Computed values

When HF-covered hexagonal La$_{2}$O$_{3}$(0001) (1.7 HF per nm², starting from the bare surface) (surface unit cell of 1.20 nm²) is calculated with r²SCAN+rVV10 (remark: a rebuilt layer, which a real surface needn't reach; from a provisional projection), the mean ICOHP of the intact back bonds to La before the modification (surface O bonded to 1 H of the added atoms) is -4.56 eV and the mean ICOHP of the intact back bonds to La after the modification (surface O bonded to 1 H of the added atoms) is -3.05 eV.